{"formula": "orthorhombic Zn3SeTe2", "sg": "#21", "case": "under biaxial strain of +0.75% in the (001) plane", "xc": "GGA-PBEsol", "remark": "doubtful: the gap is so narrow that the bands may be inverted", "mean electron effective mass [electron masses]": 0.04}
{"formula": "ilmenite-type ZnGeO3", "sg": "R-3", "case": "+0.75% shear strain between [0001] and [1-100]", "xc": "HSE", "mean electron effective mass [electron masses]": 0.27}
{"formula": "PdNSe2F6", "sg": "Cmmm", "xc": "SevenNet-0 (machine-learned potential)", "remark": "doubtful: it includes the strain energy of another functional's geometry", "formation energy [eV per atom]": -0.9}
{"formula": "monoclinic Mo2WRu4Co", "sg": "#12", "case": "with the lattice vectors of Nb2WRu4Co", "xc": "r²SCAN", "mean distance to the nearest neighbour [Å]": 2.711, "mean distance from the Mo site to its 12 nearest neighbours [Å]": 2.737}
{"formula": "monoclinic TaNb2Mo8", "sg": "#12", "case": "under biaxial strain of +1% in the (001) plane", "xc": "GGA-PBEsol", "volume [Å³ per atom]": 16}
{"formula": "rhombohedral CaGaSbS", "sg": "#160", "xc": "r²SCAN", "formation energy [eV per atom]": -1.1}
{"formula": "TiRuPd2Si5", "sg": "P3m1", "xc": "GGA-PBEsol", "formation energy [eV per atom]": -0.4}
{"formula": "trigonal BaIrRhO6", "sg": "#149", "case": "at p = 2 GPa", "xc": "HSE", "remark": "doubtful", "theoretical band gap [eV]": 0.3}